Calculated properties

* polar orthorhombic (Pca21) Hf0.5Zr0.5O2 with K on 6.25% of the cation sites and compensating vacancies on 4.69% of the O sites, stress-free, one quasi-random Hf15Zr15K2O61 cell, single domain, axis 1 the long one and 3 along the polarization as counted from fluorite: PBEsol (remark: not checked against measurements; a more distorted form of the stress-free polar phase is lower) piezoelectric coefficient e<sub>33</sub> -1.10 C/m², piezoelectric coefficient e<sub>31</sub> -1.19 C/m², piezoelectric coefficient e<sub>32</sub> -1.59 C/m², piezoelectric coefficient e<sub>15</sub> -0.19 C/m², piezoelectric coefficient e<sub>24</sub> 0.49 C/m²
* WC (space group P-6m2), Hf on W's site, rich limits set by the pure elements or spontaneous vacancies, ignoring other compounds: RPBE on r²SCAN geometries (remark: not checked against measurements; may not be converged with the cell's size) dissolution energy of Hf from bulk Hf (W-rich) 0.81 eV, dissolution energy of Hf from bulk Hf (C-rich) 0.40 eV
* monoclinic HfO2 (space group P21/c), Sc on Hf's site next to a vacancy of O, charge 0, spin 1/2, on the O site with 3 Hf at a mean 2.08 Å, about C1 symmetry, nucleus: O with 3 Hf at 2.05 to 2.11 Å, 2.11 Å from the atom with the most spin: PBEsol on HSE06 geometries isotropic hyperfine parameter a for ¹⁷O -4.12 MHz, A<sub>dip</sub>(¹⁷O) (A∥ = A<sub>iso</sub> + 2A_dip) -2.72 MHz, Voronoi atomic spin population ρ 0.047 electrons
* pre-reaction complex of the gas-phase protolysis GaF<sub>3</sub> + CH<sub>3</sub>C(O)OH → Ga(CH<sub>3</sub>C(O)O)F<sub>2</sub> + HF, spin multiplicity 1: ωB97X-D3(BJ) entropy minus the summed entropies of the isolated reactants, all at 1 bar and 298 K -164.0 J/(mol K), Hirshfeld charge of the first reactant fragment -0.23 e
* (0001) face of alpha-quartz SiO<sub>2</sub> bearing 9.7 geminal silanols per square nanometer, etch step (*O)SiF3 + HCl(g) + NH3(g) → *OH + NH3(g) + SiClF3(g) (HCl breaking the last Si-O back bond, with NH3 as the proton's relay; once the site has reacted with 1 HF), 1.44 nm² slab model: HSE06-D3(BJ)//r²SCAN+rVV10 with a CCSD(T) cluster correction (remark: r2SCAN+rVV10 missed its lab check on barriers; a barrierless path may exist; a higher saddle may lie on the way; the saddle covers only a later part of the step) transition-state energy relative to the separated reactants 0.52 eV
* HfO<sub>2</sub> in the tetragonal P42/nmc structure with Ba replacing 6.25% of the cations, charge-balanced by vacancies on 3.12% of the O sites, polar-phase (111) in-plane lattice, ε<sub>∥</sub> = 0%, this phase in its lowest-energy epitaxial orientation, single quasirandom Hf<sub>30</sub>Ba<sub>2</sub>O<sub>62</sub> supercell: HSE06 on r²SCAN+rVV10 geometries (remark: not checked against measurements; the tetragonal cell is distorted, and is tetragonal only on average) highest occupied state relative to that of the polar Pca2_1 film (anion alignment) -0.13 eV, CBM relative to the polar Pca21 film's CBM, anion-aligned 0.31 eV
* bare Au(111), gain peak (mostly the antisymmetric deformation of CH3 bonded to N) in the infrared difference spectrum (after less before, reacting groups only, field normal to the surface, 20 cm-1 line width) of the step SiMe3(NMe2) → SiMe3* + NMe2*, 1.2 nm² cell: r²SCAN+rVV10 (remark: not checked against measurements; the real surface's full reconstruction is left out; the product may have lower forms) increase in infrared intensity per cell (equivalent single line of the same height) 2.5 km/mol
* clean Pt(111), ordered monolayer of the phosphonic acid C12H27O3P (R-PO(OH)2 → RPO3* + H2, R = dodecyl), 3.75 molecules per square nanometre, with 1 in the computational cell: BEEF-vdW on rev-vdW-DF2 geometries (remark: not checked against measurements) ΔE<sub>rxn</sub> per molecule (vs uncoated surface + gas, negative if favourable) -0.13 eV, work function Φ of the uncoated substrate 5.92 eV
* interstitial H in amorphous InGaZnO4 (cooled at 3 K/ps), charge +1, as a hydroxyl whose O is bonded to Ga at 1.94 Å, In at 2.29 Å, In at 2.62 Å, with the next O 2.2 Å from H: r²SCAN (remark: a learned potential made the glass; this method's wavenumbers just missed their lab check) harmonic O–H bond-stretching wavenumber 3639 cm⁻¹, d(O–H) 0.972 Å, Bader charge of H 0.59 e
* elementary step CH<sub>3</sub>CH<sub>2</sub>OH* → CH<sub>3</sub>CHOH* + H* on the Ru(0001) surface precovered by 1.9 chd nm⁻², 1.59 nm² cell, chd: 1,3-cyclohexadiene: optB88-vdW//rev-vdW-DF2 (remark: the same calculation in rev-vdW-DF2 missed its lab check on clean surfaces' barriers; any barrier to entering the layer is left out) apparent activation barrier, referenced to the gas-phase reactant 0.02 eV
* gaseous ReOCl2, name: dichlorooxorhenium: G0W0@ωB97X-D3(BJ)//ωB97X-D3(BJ) (remark: not checked against measurements) BE of occupied level 13 (levels counted from the highest, degeneracies grouped) 15.6 eV, BE of occupied level 14 (levels counted from the highest, degeneracies grouped) 25.5 eV, BE of occupied level 15 (levels counted from the highest, degeneracies grouped) 30.0 eV
* Pd(111) with 1.0 Cl per nm² on its terrace, etch step *Pd + *Cl → PdCl(g) (the Pd is an adatom, and takes Cl from the terrace), 1.05 nm² cell: RPBE//r²SCAN+rVV10 (remark: not checked against measurements; its electronic state is in doubt; the open-shell product is less sure) energy change of reaction through to fully separated products 1.84 eV, product desorption energy 1.81 eV, ΔE<sub>des</sub> of the volatile product from its most stable adsorbed configuration located 2.05 eV
* SiO<sub>2</sub>/4H-SiC structure with polar interfaces, O atom (bonded to 2 Si at 1.61 to 1.62 Å with an angle of 156°; 3.1 Å from the defect's centre; 2.0 Å into the amorphous SiO2 from the interface at the C face (000-1) of 4H-SiC) at a C dangling bond (backed by three Si) with P in place of the C (charge 0; 0.3 Å into the 4H-SiC from the interface at the C face (000-1) of 4H-SiC) in a stack: r²SCAN ΔSCF on HSE06 geometries (remark: atoms' shifts narrowly missed their lab check; one small model of the interface) O 1s binding energy shift with respect to the same atom without the defect -0.19 eV
* initially bare Ir(100), after adsorbing 20.4 O per nm², removal of one surface atom as Ir(g), 1.18 nm² cell: rev-vdW-DF2//r²SCAN+rVV10 (remark: not checked against measurements; a rebuilt layer, which a real surface needn't reach; an upper bound; r2SCAN+rVV10's magnetism here may be an artefact; this coverage is unstable against its neighbours, or a lower structure was missed) E<sub>rem</sub>, lowest value among the sites found, any ligands sourced from the surface 7.57 eV
* a-InZnO (In:Zn = 2:1), In atom (bonded to 5 O; to 4 O without the defect; 3.18 Å from the defect) at an O vacancy (charge +2; the missing O was bonded to 3 In; nearest metals In at 2.4 Å, In at 2.5 Å, Zn at 2.8 Å, In at 3.2 Å and In at 3.4 Å): r²SCAN (remark: such values missed their lab check, which had only other elements; a learned potential made the glass) ¹¹⁵In nuclear quadrupole coupling constant (C_Q) 291 MHz, η (EFG) 0.77
* N on Si's site with added H near the interface of SiO2 on Si(001) (model 3), 0.8 Å into the amorphous SiO2 from interface 1: HSE06 (remark: one site in one model; the passivant doesn't stay bonded at the defect; its depth differs with its charge) total spin moment in charge state +1 1 μ_B, Hirshfeld spin population of the most spin-polarized atom, Si, charge state +1 0.47 μ_B